Calculations on the reaction O-H* + ZrBr4 → O-ZrBr3* + HBr (first ligand exchange) on low-cristobalite SiO2(101) carrying 4.9 single (Q³) SiOH groups per 100 Å² (1.63 nm² supercell) with transition-state theory on HSE06-D3(BJ)//r²SCAN+rVV10 (remark: r2SCAN+rVV10 missed its lab check on barriers) yield a log10 of the rate of crossing the barrier in s⁻¹ (from the gas at 1 Torr, per free site, 300 °C) of 4.0, a log10 of the rate of crossing the barrier in s⁻¹ (from the gas at 1 Torr, per free site, 400 °C) of 3.3, a log10 of the rate constant of crossing the barrier in s⁻¹ (from the adsorbed state, 100 °C) of 4.1, a log10 of the rate constant of crossing the barrier in s⁻¹ (from the adsorbed state, 200 °C) of 5.9, a log10 of the rate constant of crossing the barrier in s⁻¹ (from the adsorbed state, 300 °C) of 7.1 and a log10 of the rate constant of crossing the barrier in s⁻¹ (from the adsorbed state, 400 °C) of 7.9.